gaseous Si2HCl5, name: pentachlorodisilane; binary-encounter-Bethe (BEB) theory on G0W0 levels//ωB97X-D3(BJ) (remark: not checked against measurements); electron energy at the peak of the ionization cross section: 68 eV
gaseous AlMe(NMe2), name: (dimethylamido)(methyl)aluminium; binary-encounter-Bethe (BEB) theory on G0W0 levels//ωB97X-D3(BJ) (remark: not checked against measurements); electron energy at the peak of the ionization cross section: 66 eV
gaseous InMe2(CH2tBu), name: dimethyl(neopentyl)indium; binary-encounter-Bethe (BEB) theory on G0W0 levels//ωB97X-D3(BJ) (remark: not checked against measurements); electron energy at the peak of the ionization cross section: 72 eV
gaseous NF2, name: nitrogen difluoride; binary-encounter-Bethe (BEB) theory on G0W0 levels//ωB97X-D3(BJ) (remark: not checked against measurements); electron energy at the peak of the ionization cross section: 116 eV
gaseous CFClI, name: chlorofluoroiodomethyl radical; binary-encounter-Bethe (BEB) theory on G0W0 levels//ωB97X-D3(BJ) (remark: not checked against measurements); electron energy at the peak of the ionization cross section: 70 eV
gaseous VH2, name: vanadium dihydride; binary-encounter-Bethe (BEB) theory on Hartree-Fock orbitals with an ωB97M-V threshold (remark: not checked against measurements; its ionization threshold is unsure); electron energy at the peak of the ionization cross section: 62 eV
gaseous AlMe(Me-amd), name: (N,N'-dimethylacetamidinato)(methyl)aluminium; binary-encounter-Bethe (BEB) theory on G0W0 levels//ωB97X-D3(BJ) (remark: not checked against measurements); electron energy at the peak of the ionization cross section: 69 eV
gaseous Al(acac)2, name: bis(acetylacetonato)aluminium; binary-encounter-Bethe (BEB) theory on G0W0 levels//ωB97X-D3(BJ) (remark: not checked against measurements); electron energy at the peak of the ionization cross section: 77 eV
gaseous Sn(O)Me2, name: dimethyloxotin; binary-encounter-Bethe (BEB) theory on G0W0 levels//ωB97X-D3(BJ) (remark: not checked against measurements); electron energy at the peak of the ionization cross section: 70 eV
gaseous BCl2(NC4H8), name: dichloro(pyrrolidino)borane; binary-encounter-Bethe (BEB) theory on Hartree-Fock orbitals with an ωB97M-V threshold (remark: not checked against measurements); electron energy at the peak of the ionization cross section: 76 eV
gaseous SiOF(OH), name: fluoro(hydroxo)oxosilicon; binary-encounter-Bethe (BEB) theory on G0W0 levels//ωB97X-D3(BJ) (remark: not checked against measurements); electron energy at the peak of the ionization cross section: 96 eV
gaseous SbCl2(NiPr2), name: dichloro(diisopropylamido)antimony; binary-encounter-Bethe (BEB) theory on Hartree-Fock orbitals with an ωB97M-V threshold (remark: not checked against measurements); electron energy at the peak of the ionization cross section: 72 eV
gaseous AsOF3, name: trifluorooxoarsenic; binary-encounter-Bethe (BEB) theory on G0W0 levels//ωB97X-D3(BJ) (remark: not checked against measurements); electron energy at the peak of the ionization cross section: 109 eV
gaseous AlFI, name: fluoroiodoaluminium; binary-encounter-Bethe (BEB) theory on G0W0 levels//ωB97X-D3(BJ) (remark: not checked against measurements); electron energy at the peak of the ionization cross section: 60 eV
gaseous Sr(O2CH), name: (formato)strontium; binary-encounter-Bethe (BEB) theory on G0W0 levels//ωB97X-D3(BJ) (remark: not checked against measurements); electron energy at the peak of the ionization cross section: 60 eV
gaseous BHBr2, name: dibromoborane; binary-encounter-Bethe (BEB) theory on G0W0 levels//ωB97X-D3(BJ) (remark: not checked against measurements); electron energy at the peak of the ionization cross section: 62 eV
gaseous (CH2SiH2)2, name: 1,3-disilacyclobutane; binary-encounter-Bethe (BEB) theory on G0W0 levels//ωB97X-D3(BJ) (remark: not checked against measurements); electron energy at the peak of the ionization cross section: 64 eV
gaseous PhEt, name: ethylbenzene; binary-encounter-Bethe (BEB) theory on G0W0 levels//ωB97X-D3(BJ) (remark: not checked against measurements); electron energy at the peak of the ionization cross section: 72 eV
gaseous InH2Et, name: ethyldihydridoindium; binary-encounter-Bethe (BEB) theory on G0W0 levels//ωB97X-D3(BJ) (remark: not checked against measurements); electron energy at the peak of the ionization cross section: 72 eV
gaseous InMe2(OMe), name: methoxodimethylindium; binary-encounter-Bethe (BEB) theory on G0W0 levels//ωB97X-D3(BJ) (remark: not checked against measurements); electron energy at the peak of the ionization cross section: 77 eV
gaseous InH2(iPr), name: dihydrido(isopropyl)indium; binary-encounter-Bethe (BEB) theory on G0W0 levels//ωB97X-D3(BJ) (remark: not checked against measurements); electron energy at the peak of the ionization cross section: 71 eV
gaseous SiFBrI2, name: bromofluorodiiodosilane; binary-encounter-Bethe (BEB) theory on G0W0 levels//ωB97X-D3(BJ) (remark: not checked against measurements); electron energy at the peak of the ionization cross section: 62 eV
gaseous SnCl(OH), name: chloro(hydroxo)tin; binary-encounter-Bethe (BEB) theory on G0W0 levels//ωB97X-D3(BJ) (remark: not checked against measurements); electron energy at the peak of the ionization cross section: 68 eV
gaseous SbCl2(NHMe), name: dichloro(methylamido)antimony; binary-encounter-Bethe (BEB) theory on G0W0 levels//ωB97X-D3(BJ) (remark: not checked against measurements); electron energy at the peak of the ionization cross section: 67 eV
gaseous InMe(NMe2)2, name: bis(dimethylamido)(methyl)indium; binary-encounter-Bethe (BEB) theory on G0W0 levels//ωB97X-D3(BJ) (remark: not checked against measurements); electron energy at the peak of the ionization cross section: 74 eV
gaseous SiMe2(OEt)2, name: diethoxydimethylsilane; binary-encounter-Bethe (BEB) theory on G0W0 levels//ωB97X-D3(BJ) (remark: not checked against measurements); electron energy at the peak of the ionization cross section: 76 eV
gaseous Te(NH2)(NHtBu), name: amido(tert-butylamido)tellurium; binary-encounter-Bethe (BEB) theory on Hartree-Fock orbitals with an ωB97M-V threshold (remark: not checked against measurements); electron energy at the peak of the ionization cross section: 71 eV
gaseous AsH2(vinyl), name: vinylarsine; binary-encounter-Bethe (BEB) theory on G0W0 levels//ωB97X-D3(BJ) (remark: not checked against measurements); electron energy at the peak of the ionization cross section: 64 eV
gaseous NI2, name: nitrogen diiodide; binary-encounter-Bethe (BEB) theory on G0W0 levels//ωB97X-D3(BJ) (remark: not checked against measurements); electron energy at the peak of the ionization cross section: 58 eV
gaseous MgHCl, name: chlorohydridomagnesium; binary-encounter-Bethe (BEB) theory on G0W0 levels//ωB97X-D3(BJ) (remark: not checked against measurements); electron energy at the peak of the ionization cross section: 58 eV
gaseous BMe3(PH3), name: trimethyl(phosphine)boron; binary-encounter-Bethe (BEB) theory on G0W0 levels//ωB97X-D3(BJ) (remark: not checked against measurements); electron energy at the peak of the ionization cross section: 66 eV
gaseous AsMe2(NHMe), name: dimethyl(methylamino)arsine; binary-encounter-Bethe (BEB) theory on G0W0 levels//ωB97X-D3(BJ) (remark: not checked against measurements); electron energy at the peak of the ionization cross section: 68 eV